Computed values

We ran DFT-PBEsol on a Nb_Ti center in orthorhombic TiPdSi (Pnma) (1 out of 8) and found that its substitution energy is 0.46 eV.

When a Cd_Si center in FeSi-type cobalt monosilicide (1 out of 16) is calculated with GAM (remark: doubtful), the substitution energy is 5.17 eV.

We ran DFT (r2SCAN) on Sb substituting for Mg in Li2CaMgCl6 (R3) (1 in 4) and found that its substitution energy is 5.46 eV.

We ran DFT (r2SCAN) on K substituting for Sc (site 1 of 2) in Y3ScO6 (R-3) (1 in 4) and found that its substitution energy is 11.65 eV.

When a Te_S center (site 2 of 3) in triclinic Cu2ZnSnS3Se (P1) (1 out of 12) is calculated with DFT (LDA) (remark: doubtful: it includes the strain energy of another functional's geometry), the substitution energy is 1.12 eV.

We ran DFT-PBEsol on a Br_O center (site 1 of 4) in monoclinic strontium dialuminate (C2/c) (1 out of 28) and found that its substitution energy is 6.12 eV.

When a Lu_Sc center (next to 5 As and 1 Te) in orthorhombic Sc4As3Te (Cmmm) (1 out of 16) is calculated with DFT-PBEsol, the substitution energy is -0.06 eV.

When a Zn_Pt center in rhombohedral Sr2PtPd3 (R-3m) (1 out of 4) is calculated with r2SCAN+rVV10, the substitution energy is 0.61 eV.

We ran DFT-PBEsol on Au substituting for Cu in Cu2SnTe3 (Cm) (1 in 10) and found that its substitution energy is 0.19 eV.

We ran DFT (r2SCAN) on a Sn_Si center in trigonal magnesium orthosilicate (P-3m1) (1 out of 6) and found that its substitution energy is 5.19 eV.

We ran DFT-PBEsol on a Cl_S center in monoclinic Sc4PSe2S (P2/m) (1 out of 4) and found that its substitution energy is 1.51 eV.

When Au substituting for Si (site 2 of 2) in two-layer pseudowollastonite (CaSiO3) (C2/c) (1 in 6) is calculated with r2SCAN+rVV10 (remark: doubtful: it includes the strain energy of another functional's geometry), the substitution energy is 11.92 eV.

When a Sn_Sb center in orthorhombic Sr2CdAsSb (Cmc2_1) (1 out of 6) is calculated with PET-OMAD-S (machine-learned potential), the substitution energy is 1.24 eV.

When a Br_Te center (site 1 of 3) in monoclinic In4SSe2Te3 (Cm) (1 out of 9) is calculated with r2SCAN+D3(BJ), the substitution energy is -1.28 eV.

We ran hybrid DFT (HSE06) on a Pt_Rh center (site 2 of 2) in triclinic RhSi3As2 (P1) (1 out of 6) and found that its substitution energy is 0.60 eV.

We ran DFT (r2SCAN) on C substituting for P (site 3 of 8) in InGa7P8 (R3m) (1 in 24) and found that its substitution energy is 2.94 eV.

We ran DFT (r2SCAN) on a Sc_Ba center (site 2 of 2) in monoclinic Ba2ZnO3 (C2/c) (1 out of 8) and found that its substitution energy is 0.52 eV.

We ran PET-OMat-S (machine-learned potential) on a Zn_Ta center (6-fold site) in hexagonal tantalum nitride (P-62m) (1 out of 18) and found that its substitution energy is 3.57 eV.

We ran hybrid DFT (HSE06) on a Zn_Al center in tetragonal Ga3AlP2As2 (P-4m2) (1 out of 4) (remark: doubtful: it includes the strain energy of another functional's geometry) and found that its substitution energy is 1.69 eV.

We ran PET-OMat-S (machine-learned potential) on a Nb_Mo center (8-fold site) in tetragonal TaMo4 (I4/mmm) (1 out of 20) and found that its substitution energy is -0.22 eV.

When an Ir_Cu center in hexagonal Cu3Sn (P6_3/mmc) (1 out of 18) is calculated with DFT (r2SCAN) (remark: doubtful), the substitution energy is -0.03 eV.

When a Si_Zn center in kesterite copper zinc germanium sulfide (1 out of 5) is calculated with DFT (r2SCAN), the substitution energy is 2.99 eV.

When a Zn_Al center in tetragonal V2Ir3Al (P4/mmm) (1 out of 4) is calculated with MS-PBEl (remark: doubtful: it includes the strain energy of another functional's geometry), the substitution energy is 1.44 eV.

We ran optB86b-vdW on a Sb_S center (site 2 of 2) in trigonal Hf2TaS4Se2 (P-3m1) (1 out of 16) (remark: doubtful: it includes the strain energy of another functional's geometry) and found that its substitution energy is 3.13 eV.

We ran DFT (r2SCAN) on a Zr_Ti center in cubic TiTaWAl (F-43m) (1 out of 8) and found that its substitution energy is 0.48 eV.

We ran DFT (LDA) on an In_Au center in orthorhombic Y5Rh2Au (Fmmm) (1 out of 4) (remark: doubtful: it includes the strain energy of another functional's geometry) and found that its substitution energy is 0.62 eV.

We ran SCAN+rVV10 on As substituting for Te (next to 4 Ag and 2 Sb) in Ag3SbTe4 (C2/m) (1 in 12) (remark: doubtful: it includes the strain energy of another functional's geometry) and found that its substitution energy is 0.60 eV.

We ran N12 on a Ga_Al center in Zr3AlC2 MAX phase (P6_3/mmc) (1 out of 6) (remark: doubtful: it includes the strain energy of another functional's geometry) and found that its substitution energy is -0.34 eV.

When Ag substituting for Pb (6-fold site) in Pb3O4 (P42/mbc) (1 in 12) is calculated with WC (remark: doubtful: it includes the strain energy of another functional's geometry), the substitution energy is 3.35 eV.

We ran r2SCAN+rVV10 on Ti substituting for Bi in BiCrS3 (P-1) (1 in 6) and found that its substitution energy is -2.35 eV.

When an Al_Ga center in Ti2GaN MAX phase (1 out of 8) is calculated with DFT (r2SCAN), the substitution energy is 0.18 eV.

When a Zr_Ti center in rhombohedral TiCu2Al4 (R3m) (1 out of 4) is calculated with DFT (r2SCAN), the substitution energy is 0.43 eV.